DFT results

## Cd4ZnS4Te in #8, Vac_S^0 defect (site 4 of 4), 30-site supercell, all Δμ = 0 relative to the elemental phases
PET-OMAD-S+D3(BJ) (machine-learned potential) results
formation enthalpy: 3.0 eV

## Hf3Co3Ga in #63, Vac_Co^0 defect (9-fold site), 42-site supercell, all Δμ = 0 relative to the elemental phases
PBEsol results
formation enthalpy: 2.2 eV

## CdSn2ZnTe4 in #2
PBEsol results
average volume per atom: 28 A^3/atom

## BaMo3Te3 in P63/m, (0001) surface, 9.1 Å film
r2SCAN results
surface formation energy: 0.7 J/m^2